Computed values

pristine TiN (100) facet, surface Ti atom (bonded to 5 N, and to Cl of the adsorbate; 0.1 Å below the adsorbate-free surface's top heavy atom; one of 2 alike) beside the adsorbed product of the step HfCl3* → HfCl2* + Cl* (earlier: HfCl4 dissociates at its bond to Cl), coverage 0.86 × 10¹⁴ cm⁻²; r2SCAN ΔSCF on r2SCAN+rVV10 geometries (remark: its lab check passed, but had no case like this; its calibration, in a metal, may not carry over; the product may have lower forms); core-level Ti 2p3/2 binding energy (from the Fermi level, calibrated to one measured line): 454.79 eV
amorphous HfO2 between TiN(001) electrodes with 5.2 more O per nm², Ti atom (bonded to 5 N at 1.99 to 2.25 Å and 1 O at 2.06 Å; bonded to the added N; in the electrode's outer plane) at interstitial N (1.2 Å outside the electrode's outer plane) in a stack; LAK ΔSCF on r2SCAN geometries (remark: atoms' shifts narrowly missed their lab check; one small model of the interface; the stack has a lower, rebuilt form; includes a wider rearrangement of the stack); core-level Ti 2p3/2 binding energy (from the Fermi level, calibrated to one measured line): 455.66 eV; core-level Ti 2p binding-energy shift (relative to the mean line inside the electrode without the defect): 0.73 eV
pristine RuAl (110) facet, Ti atom (in Cl3Ti; bonded to 3 Cl, and to Ru and 2 Al of the surface) of reacted TiCl4 (split into Cl3Ti (on Al and Ru) and Cl (on Al and Ru)), coverage 1.00 × 10¹⁴ cm⁻²; r2SCAN ΔSCF on r2SCAN+rVV10 geometries (remark: its lab check passed, but had no case like this; its calibration, in a metal, may not carry over; other products may be lower; less sure for a transition metal in a compound); core-level Ti 2p3/2 binding energy (from the Fermi level, calibrated to one measured line): 454.69 eV
pristine (001) facet of C54-type TiSi2, surface Ti atom (bonded to 8 Si, and to Cl of the adsorbate; 0.1 Å above the adsorbate-free surface's top heavy atom; one of 2 alike) beside reacted Cl2 (split into 2 × Cl (on Ti)), coverage 0.64 × 10¹⁴ cm⁻²; RPBE ΔSCF on r2SCAN+rVV10 geometries (remark: its lab check passed, but had no case like this; the thin slab distorts; the surface is metastable, as it has a lower form; its calibration, in a metal, may not carry over; other products may be lower); core-level Ti 2p3/2 binding energy (from the Fermi level, calibrated to one measured line): 454.27 eV
fluorinated anatase TiO2(001), with 4.7 terminal F per nm², surface Ti atom (bonded to F and 4 O; 1.4 Å below the surface's top heavy atom; one of 6 alike); HSE06 ΔSCF on r2SCAN+rVV10 geometries (remark: its lab check passed, but had no case like this; the real surface's full reconstruction is left out; its calibration, in a metal, may not carry over; less sure for a transition metal in a compound); core-level Ti 2p3/2 binding energy (from the vacuum level, calibrated to one measured line): 464.63 eV
a-HfO2/a-SiO2 stack, added Ti atom (bonded to 5 O at 2.02 to 2.32 Å and 1 Si at 2.67 Å; at the interface) at Ti on Hf's site (charge -3; spin moment 1 μB; at the interface) in a stack; PBEsol ΔSCF on HSE06 geometries (remark: atoms' shifts narrowly missed their lab check; one small model of the interface; the mean of any spin-split line; includes a wider rearrangement of the stack; atoms move off their sites); core-level Ti 2p3/2 binding energy (from the valence band maximum of amorphous HfO2, calibrated to one measured line): 454.56 eV
bare Ir(111), Ti atom (bonded to 4 Cl, and to 2 Ir of the surface) of intact adsorbed TiCl4, coverage 0.98 per nm²; RPBE ΔSCF on r2SCAN+rVV10 geometries (remark: its lab check passed, but had no case like this; its calibration, in a metal, may not carry over; less sure for a transition metal in a compound); core-level Ti 2p3/2 binding energy (from the Fermi level, calibrated to one measured line): 455.17 eV
monoclinic ZrO2(010) between TiN(001) electrodes with 5.5 more O per nm², Ti atom (bonded to 1 O at 1.98 Å and 5 N at 2.04 to 2.20 Å; 3.1 Å from the defect's centre; in the electrode's outer plane) at C on O's site (0.8 Å outside the electrode's outer plane) in a stack; LAK ΔSCF on r2SCAN geometries (remark: atoms' shifts narrowly missed their lab check; one small model of the interface; includes a wider rearrangement of the stack; atoms move off their sites); core-level Ti 2p3/2 binding energy (from the Fermi level, calibrated to one measured line): 455.75 eV; core-level Ti 2p binding-energy shift (relative to the mean line inside the electrode without the defect): 0.83 eV